First-principles data

| Crystal | Space group | Theory | Remark | E_f [eV/atom] |
|---|---|---|---|---|
| triclinic Ag2BaS2SeTeZr | P1, #1 | GGA-PBEsol | - | -1.0 |
| tetragonal Fe3NbTa2 | P4/mmm, #123 | mBEEF | - | -0.1 |
| tetragonal Li2S2Sr | I41/amd, #141 | GGA-PBEsol | - | -1.5 |
| monoclinic CoGe2NiSi2Zr4 | Cm, #8 | GGA-PBEsol | - | -0.9 |
| orthorhombic O3SrZn2 | Immm, #71 | HSE | - | -1.9 |
| rhombohedral ordered GaTe0.5Se0.25S0.25 | R3m, #160 | PET-OMAD-S+D3(BJ) (machine-learned potential) | - | -0.4 |
| BaAuF5 | P-1 | HSE | doubtful: it includes the strain energy of another functional's geometry | -2.4 |
| rhombohedral MnPtTe | R3m, #160 | SevenNet-0 (machine-learned potential) | - | -0.2 |
| tetragonal GaLa2Te | P4/mmm, #123 | r2SCAN+D4 | doubtful: it includes the strain energy of another functional's geometry | -1.2 |
| monoclinic S4SnW | Cm, #8 | r²SCAN | doubtful: it includes the strain energy of another functional's geometry | -0.4 |
| CrIr4 | I4/m | r²SCAN | doubtful: it includes the strain energy of another functional's geometry | -0.1 |
| tetragonal Au4Ca5Pb | P4/mmm, #123 | GGA-PBEsol | - | -0.7 |
| V7Ni | Im-3m | HSE | - | 0.0 |
| monoclinic Bi2MgO4 | C2/m, #12 | HSE | - | -1.4 |
| Ir4Sb4SeS3 | R3 | SevenNet-0 (machine-learned potential) | - | -0.5 |
| orthorhombic BaCu2S4Ti | I222, #23 | r²SCAN | - | -1.3 |